Computed values

With DFT-HSE06, we obtain for Ta3C2N [Ama2, #40] a mean density of states in a window of roughly ±0.4 eV centred on EF of 0.309 states/eV per atom.
Calculations on a neutral Sc vacancy (site 1 of 3) in Sc2Rh3Ga [P-3m1] (36-atom cell) with MS0 yield a mean density of states in a window of roughly ±0.4 eV centred on EF of 0.316 states/eV per atom.
Calculations on Fe14CoNi [I4/mmm, #139] with PBEsol+SOC yield a mean density of states in a window of roughly ±0.4 eV centred on EF of 0.944 states/eV per atom, a max. atomic spin moment ms of 2.411 μ_B and a largest single-atom μ_orb (magnitude) of 0.073 μ_B.
With r²SCAN+SOC, we obtain for Zn substituting for Ag (ZnAg) in SrAg2Al3 [P6/mmm, #191] (1 in every 12 substituted) (remark: doubtful) a mean density of states in a window of roughly ±0.4 eV centred on EF of 0.244 states/eV per atom.
With DFT-HSE06, we obtain for ScPd2Ag [P4/mmm] (remark: doubtful: the average over energy may be far from the value at the Fermi level itself, and can even change the other way) a mean density of states in a window of roughly ±0.4 eV centred on EF of 0.279 states/eV per atom.
Calculations on SrRh3Zn2 [P6/mmm] with LDA (VWN) yield a mean density of states in a window of roughly ±0.4 eV centred on EF of 1.078 states/eV per atom.
Calculations on Bi substituting for Sn (site 2 of 2) in Sn3Te4 [R-3m] (1 in 12) with r²SCAN+rVV10 yield a mean density of states in a window of roughly ±0.4 eV centred on EF of 0.459 states/eV per atom.
Calculations on In substituting for Zn (InZn) in Zr2Cu2Zn [P4/mbm, #127] (1 in every 6 substituted) with DFT-HSE06 yield a mean density of states in a window of roughly ±0.4 eV centred on EF of 0.619 states/eV per atom.